Simulation summary

Formula	Symmetry	System	Method	Remark	Result
the reaction CHOH* → COH* + H* on Si-terminated PtSi(011) (axes b < a < c)	-	-	harmonic transition-state theory on r2SCAN+rVV10//rev-vdW-DF2	the same calculation in rev-vdW-DF2 missed its lab check on barriers; the surface itself rearranges	log10 of the reverse rate constant in s⁻¹ at 300 °C, per site at unit coverages 2.0
4H-SiC	P63mc	vacancy of Si next to interstitial F, 4H polytype, charge -1, spin 1, on the hexagonal site of Si, about Cs symmetry, nucleus: F with 1 C at 1.43 Å, part of the defect, 2.41 Å from the atom with the most spin	PBEsol on HSE06 geometries	-	spin-up minus spin-down electron count in the atom's Voronoi cell 0.095 electrons
surface of dried amorphous SiO₂, with exposed Si atoms under strain and 1.4 free OH per square nanometre	-	surface O atom (bonded to Si, and to Zr of the adsorbate; 0.6 Å below the adsorbate-free surface's top heavy atom) beside reacted Zr(NEtMe)4 (split into C9H24N3Zr (on O and Si) and C3H8N (on Si)), adsorbed at an areal density of 0.69/nm²	r2SCAN+rVV10	one small patch, and a learned potential made the glass; the surface is metastable, as it has a lower form; other products may be lower	internuclear distance of the oxygen-silicon bond 1.59 Å; O(surface)-Zr(adsorbate) bond distance 2.08 Å
OH-terminated MgO(111) (initial bridging hydroxyl density 13.1 nm⁻²) with HF adsorbed at a coverage of 1.1 nm⁻²	-	surface area of 0.92 nm² per cell	HSE06//r2SCAN+rVV10	a rebuilt layer, which a real surface needn't reach	modification-induced vacuum level shift, measured against the potential deep inside the slab 0.48 eV